First-principles data

r²SCAN predicts that Ni substituting for Al at the Σ3 (111)[1-10] symmetric tilt grain boundary in CsCl-type IrAl (one solute atom per 0.62 nm²) (remark: not checked against measurements; the solute relaxes over 1 Å off that site) has a minimum segregation energy over all sites, relative to a substitutional site in bulk IrAl (negative if bound) of 0.51 eV.